Calculated properties

| Compound | Space group | experiment | Theory | Remark | ΔE_f [eV atom⁻¹] |
|---|---|---|---|---|---|
| cubic HfAuCuAl | F-43m, #216 | - | DFT (PBEsol) | - | -0.42 |
| orthorhombic BaNiSnSb | Cmcm, #63 | - | rMS-RPBEl | doubtful: it includes the strain energy of another functional's geometry | -0.60 |
| monoclinic Ge5S2Te3 | Cm, #8 | - | DFT (r2SCAN) | - | -0.08 |
| cubic Ni2AuGa | Fm-3m, #225 | - | hybrid DFT (HSE06) | - | -0.16 |
| orthorhombic Zr2TiPt3GeSi2 | Imm2, #44 | - | PET-OMat-S (machine-learned potential) | - | -0.99 |
| BaB2ZrS3O3 | P1 | - | hybrid DFT (HSE06) | - | -2.12 |
| tetragonal Cs2IrClBr5 | I4mm, #107 | - | PET-OMat-S (machine-learned potential) | - | -1.19 |
| tetragonal Cs2ZnMgI2Br4 | I4/mmm, #139 | - | MACE-MPA-0+D3(BJ) (machine-learned potential) | - | -1.57 |
| trigonal Lu2ZrN3 | P-3m1, #164 | - | r²SCAN+SOC | - | -2.06 |
| triclinic Bi4O7 | P-1, #2 | - | DFT (PBEsol) | - | -1.17 |
| hexagonal Ta4GaC2As | P-6m2, #187 | - | DFT (r2SCAN) | - | -0.63 |
| Ag4Li2InGa | P4/mmm | - | DFT (PBEsol) | - | -0.24 |
| tetragonal Y3Ni2Au | P4/mmm, #123 | - | SCAN | doubtful: it includes the strain energy of another functional's geometry | -0.62 |
| BaCu2SiS4 | I-42m | - | PET-MAD-S 1.6 (machine-learned potential) | - | -1.07 |
| hexagonal CaAuP | P63/mmc, #194 | - | DFT (r2SCAN) | - | -1.01 |
| rhombohedral GePTe3 | R-3, #148 | - | rVV10 | - | 0.10 |
| BIn3N3P | Amm2 | - | PET-OMat-S (machine-learned potential) | - | -0.02 |
| monoclinic Ti2S3Se | Pm, #6 | - | r²SCAN+rVV10 | - | -1.53 |
| tetragonal NbGe2 | I4/mmm, #139 | NbGe2 (P6222): formation enthalpy -20.8 kcal/mol (298 K) | PET-OMAD-S (machine-learned potential) | - | -0.36 |
| rhombohedral LiCaBr3 | R3c, #161 | - | rev-vdW-DF2 | - | -2.11 |
| tetragonal Ba2HFCl2 | P-4m2, #115 | - | DFT (LDA) | doubtful: it includes the strain energy of another functional's geometry | -2.64 |
| orthorhombic WMoRh2 | Pmm2, #25 | - | DFT (PBEsol) | - | -0.21 |
| tetragonal WIr2Ni | I4/mmm, #139 | - | SevenNet-0 (machine-learned potential) | - | -0.28 |
| tetragonal AgMg2GaO4 | I-42m, #121 | - | vdW-DF-cx | - | -2.01 |
| orthorhombic Zr3Hf2TiGe2Si | Amm2, #38 | - | DFT (PBEsol) | - | -0.80 |
| monoclinic CoCu2Al3 | C2/m, #12 | - | DFT (PBEsol) | - | -0.35 |
| zircon-type YVO4 | - | - | SCAN | doubtful: it includes the strain energy of another functional's geometry | -3.38 |
| rhombohedral InAl4N2As3 | R3m, #160 | - | vdW-DF-cx | doubtful: it includes the strain energy of another functional's geometry | -0.30 |
| Ga2B2P3Sb | R3m | - | hybrid DFT (HSE06) | doubtful: it includes the strain energy of another functional's geometry | -0.15 |
| In5AlP6 | P-4m2 | - | revTPSS | doubtful: it includes the strain energy of another functional's geometry | -0.22 |
| MgZr2Au3 | P4/mmm | - | SevenNet-l3i5 (machine-learned potential) | - | -0.54 |
| cubic Mg7ZnGe4 | P-43m, #215 | - | DFT (PBEsol) | - | -0.23 |